{"compound": "Si: silicon with 3 O added, structure 44a588", "method": "r2SCAN", "energy from the start [eV]": -0.73}